{"compound": "dissociation of adsorbed Zn(C2H5)F into adsorbed Zn(C2H5) and F on Ru(0001)", "method": "r2SCAN+rVV10//rev-vdW-DF2", "remark": "the same calculation in rev-vdW-DF2 missed its lab check", "barrier height from the adsorbed reactant to the transition state [eV]": 0.15, "E_TS − E(gas-phase reactant) [eV]": -1.71}
{"compound": "reaction Ni(CH2CHCH)* → Ni* + CH2CHCH* on Ni-terminated δ-Ni2Si(100) (axes b < a < c)", "method": "rev-vdW-DF2", "remark": "this method missed its lab check; the saddle has no imaginary mode on a rigid slab", "barrier height from the adsorbed reactant to the transition state [eV]": 0.41}
{"compound": "CHC(a) → CH(a) + C(a) on PtSi(011) (Si termination, b < a < c)", "method": "optB88-vdW//rev-vdW-DF2", "remark": "the same calculation in rev-vdW-DF2 missed its lab check; the surface itself rearranges; only an estimate, as no saddle converged", "barrier height from the adsorbed reactant to the transition state [eV]": 2.57}
{"compound": "CCHCH(C)O* → CCHCHO* + C* on Ir(111)", "method": "optB88-vdW//rev-vdW-DF2", "remark": "the same calculation in rev-vdW-DF2 missed its lab check", "barrier height from the adsorbed reactant to the transition state [eV]": 0.51}
{"compound": "Al(C2H5)2I(a) → Al(C2H5)2(a) + I(a) on the Al-terminated (001) face of θ-CuAl2", "method": "r2SCAN+rVV10//rev-vdW-DF2", "remark": "the same calculation in rev-vdW-DF2 missed its lab check", "barrier height from the adsorbed reactant to the transition state [eV]": 0.23, "E_TS − E(gas-phase reactant) [eV]": -1.42}
{"compound": "CH3O(ads) → HCHO(ads) + H(ads) on C54-TiSi2(131) (Si/Ti termination, a < b < c)", "method": "RPBE//rev-vdW-DF2", "remark": "the surface itself rearranges; the barrier may be too low, as DFT didn't follow the whole path", "barrier height from the adsorbed reactant to the transition state [eV]": 1.75}
{"compound": "breakdown of the acetylacetonate complex Al(CH3CH(CH2)CH3)2(acac) into Al(CH3CH(CH2)CH3)(acac) and CH3CH(CH2)CH3 (all adsorbed) on the aluminum/scandium-terminated (111) face of Al3Sc", "system": "acac: acetylacetonate", "method": "optB88-vdW//rev-vdW-DF2", "remark": "the same calculation in rev-vdW-DF2 missed its lab check", "barrier height from the adsorbed reactant to the transition state [eV]": 1.16, "E_TS − E(gas-phase reactant) [eV]": -0.57}
{"compound": "cyclo[C(CH2CH3)(SiH2)CHCHCHCH]* → cyclo[C(CH2CH3)(SiH)CHCHCHCH]* + H* on Ru/Si-terminated CsCl-type RuSi(110)", "method": "rev-vdW-DF2", "remark": "this method missed its lab check", "barrier height from the adsorbed reactant to the transition state [eV]": 0.51}
{"compound": "the reaction SiHF* → SiF* + H* on Mo(110)", "method": "rev-vdW-DF2", "remark": "this method missed its lab check", "barrier height from the adsorbed reactant to the transition state [eV]": 0.13}
{"compound": "the reaction Nb(N(CH3)2)* → Nb* + N(CH3)2* on Si-terminated NbSi2(10-12)", "method": "r2SCAN+rVV10//rev-vdW-DF2", "remark": "the same calculation in rev-vdW-DF2 missed its lab check", "barrier height from the adsorbed reactant to the transition state [eV]": 1.16}
{"compound": "dissociation of CH3C(C)CH2* into CH2CC* and CH3* on Mo/N-terminated β-Mo2N(001)", "method": "optB88-vdW//rev-vdW-DF2", "remark": "the same calculation in rev-vdW-DF2 missed its lab check", "barrier height from the adsorbed reactant to the transition state [eV]": 0.99}
{"compound": "elementary step CH3CHNCH3* → CH3CNCH3* + H* at the Al/Rh-terminated (110) surface of RhAl", "method": "rev-vdW-DF2", "remark": "this method missed its lab check", "barrier height from the adsorbed reactant to the transition state [eV]": 0.18, "E_TS − E(gas-phase reactant) [eV]": -0.98}
{"compound": "the reaction Al(CH3)3F* → Al(CH3)2F* + CH3* on Al-terminated γ-TiAl(110)", "method": "r2SCAN+rVV10//rev-vdW-DF2", "remark": "the same calculation in rev-vdW-DF2 missed its lab check; the slab's lower magnetic state isn't used", "barrier height from the adsorbed reactant to the transition state [eV]": 0.13}
{"compound": "the reaction TiHNCl* → TiNCl* + H* on N/Ti-terminated TiN(100)", "method": "r2SCAN+rVV10//rev-vdW-DF2", "remark": "the same calculation in rev-vdW-DF2 missed its lab check", "barrier height from the adsorbed reactant to the transition state [eV]": 1.73}
{"compound": "surface reaction cyclo[CH(SiH3)CHCHCHCH](ads) → Cp(ads) + SiH3(ads) on Si-terminated hexagonal MoSi2(10-11)", "method": "optB88-vdW//rev-vdW-DF2", "remark": "the same calculation in rev-vdW-DF2 missed its lab check; the surface itself rearranges", "barrier height from the adsorbed reactant to the transition state [eV]": 1.51, "E_TS − E(gas-phase reactant) [eV]": 0.30}
{"compound": "Ta(CH3O)2(NH3)* → Ta(CH3O)2* + NH3* on the N-terminated ε-TaN(10-11) surface", "method": "r2SCAN+rVV10//rev-vdW-DF2", "remark": "the same calculation in rev-vdW-DF2 missed its lab check; the barrier may be too low, as DFT didn't follow the whole path", "barrier height from the adsorbed reactant to the transition state [eV]": 0.45}
{"compound": "reaction iPr-dad* → CH3CH(CH3)NCHCHNC(CH3)CH3* + H* on Al/Ni-terminated NiAl(110)", "system": "iPr-dad: 1,4-diisopropyl-1,4-diazabutadiene", "method": "r2SCAN+rVV10//rev-vdW-DF2", "remark": "the same calculation in rev-vdW-DF2 missed its lab check", "barrier height from the adsorbed reactant to the transition state [eV]": 0.65, "E_TS − E(gas-phase reactant) [eV]": -1.79}
{"compound": "dissociation of adsorbed BCl3 into adsorbed BCl2 and Cl on Rh(211)", "method": "r2SCAN+rVV10//rev-vdW-DF2", "remark": "the same calculation in rev-vdW-DF2 missed its lab check; the slab's lower magnetic state isn't used", "barrier height from the adsorbed reactant to the transition state [eV]": 0.05, "E_TS − E(gas-phase reactant) [eV]": -2.11}
{"compound": "elementary step CH2OH* → HCHO* + H* at the Al/Co-terminated (110) surface of CoAl", "method": "rev-vdW-DF2", "remark": "this method missed its lab check", "barrier height from the adsorbed reactant to the transition state [eV]": 0.66}
{"compound": "reaction cyclo[CH(SiH)CHCHCHCH]* → cyclo[CH(Si)CHCHCHCH]* + H* on Si-terminated ZrSi2(021) (axes c < a < b)", "method": "r2SCAN+rVV10//rev-vdW-DF2", "remark": "the same calculation in rev-vdW-DF2 missed its lab check; the barrier may be too low, as DFT didn't follow the whole path", "barrier height from the adsorbed reactant to the transition state [eV]": 0.47}
{"compound": "loss of one I atom from adsorbed SiI4 to the surface, forming SiI3* and I*, on Si-terminated CoSi2(111)", "method": "rev-vdW-DF2", "remark": "this method missed its lab check", "barrier height from the adsorbed reactant to the transition state [eV]": 0.17, "E_TS − E(gas-phase reactant) [eV]": -0.56}
{"compound": "the reaction C2* → 2 C* on Si-terminated MnP-type RhSi(011) (axes b < a < c)", "method": "RPBE//rev-vdW-DF2", "remark": "the surface itself rearranges", "barrier height from the adsorbed reactant to the transition state [eV]": 2.70}
{"compound": "the reaction SiH(CH3)2* → Si(CH3)2* + H* on W(110)", "method": "r2SCAN+rVV10//rev-vdW-DF2", "remark": "the same calculation in rev-vdW-DF2 missed its lab check", "barrier height from the adsorbed reactant to the transition state [eV]": 0.13}
{"compound": "loss of one H atom from adsorbed AlH2(CH3) to the surface, forming AlH(CH3)* and H*, on Al-terminated RuAl(100)", "method": "optB88-vdW//rev-vdW-DF2", "remark": "the same calculation in rev-vdW-DF2 missed its lab check; the saddle has no imaginary mode on a rigid slab", "barrier height from the adsorbed reactant to the transition state [eV]": 1.11, "E_TS − E(gas-phase reactant) [eV]": -1.28}